| compound | case | functional | remark | share of the conduction band edge on Te [%] | spin splitting of the conduction band edge (minority minus majority) [eV] |
|---|---|---|---|---|---|
| crystalline Si₃Ge (P-4m2) with 2.5×10²⁰ cm⁻³ of Te impurities at 0.694% Si-site occupancy | ordered alloy, periodic array of neutral dopants, site beside 2 Si and 2 Ge, at the undoped r2SCAN lattice, site symmetry mm2, no spin-orbit coupling | LAK on r²SCAN geometries | not checked against measurements; another form is close in energy, and other methods may prefer it; its carriers are neither clearly free nor bound | 2.4 | 0.008 |